Simulation summary

| compound | space group | system | theory | remark | a_iso(²⁷Al) [MHz] | b(²⁷Al) = (A∥ − A_iso)/2 [MHz] |
|---|---|---|---|---|---|---|
| wurtzite AlN | P63mc | Ge on Al's site next to Mg on Al's site, charge +1, spin 1/2, about Cs symmetry, nucleus: Al with 4 N at 1.89 Å, 2.86 Å from the atom with the most spin | PBEsol on HSE06 geometries | the isotropic part lacks core polarization | 4.01 | 0.31 |
| α-alumina | R-3c, #167 | nearest-neighbor V_O–Hf_Al pair, charge 0, spin 1/2, about C1 symmetry, nucleus: Al with 5 O at 1.88 to 2.02 Å, 2.91 Å from the atom with the most spin | PBEsol on HSE06 geometries | the isotropic part lacks core polarization | 189 | 9.52 |